DFT results

Calculations on TmLuS2Br2 (No. 25) with HSE06 (remark: 4f levels left out) yield a calculated Eg (direct) of 3.80 eV. Calculations on Li4Sn3S8 (No. 166) with HSE06 yield a calculated Eg (direct) of 1.98 eV, a calculated Eg (with SOC) of 1.91 eV and a calculated minimum vertical band gap in the presence of SOC of 1.97 eV.